First-principles data

* ordered MoS0.25Se1.75 in P3m1, trigonal, -0.5% biaxial strain in the (0001) plane: HSE06@PBE calculated direct gap Eg,dir 1.652 eV
* AlSb, -3% uniaxial strain along [001]: B3LYP calculated direct gap Eg,dir 2.869 eV [experimental value: unstrained AlSb (zincblende, F-43m): smallest direct gap = 2.3 eV (0 K, at zone centre)]